First-principles data

At the transition-state theory on HSE06-D3(BJ)//r2SCAN+rVV10 with a ωB97M-V cluster correction level, the reaction Si-H* + AlMe2Cl → Si-AlMeCl* + CH4 (ligand exchange on a hydrogen-ended surface) on (2×1) dimer reconstruction of silicon (100) bearing one chemisorbed hydrogen atom on each dimer atom (slab area 1.18 nm² per cell) (remark: not checked against measurements) shows a log10 of the gas-surface reaction rate per available site (s⁻¹) at a reactant partial pressure of 1 Torr and 100 °C of -11.4, a log10 of the gas-surface reaction rate per available site (s⁻¹) at a reactant partial pressure of 1 Torr and 200 °C of -8.9, a log10 of the gas-surface reaction rate per available site (s⁻¹) at a reactant partial pressure of 1 Torr and 300 °C of -7.3, a log10 of the gas-surface reaction rate per available site (s⁻¹) at a reactant partial pressure of 1 Torr and 400 °C of -6.1, a log10(kf/s⁻¹) at 100 °C starting from the adsorbed pre-reaction complex of -7.7 and a log10(kf/s⁻¹) at 200 °C starting from the adsorbed pre-reaction complex of -3.6.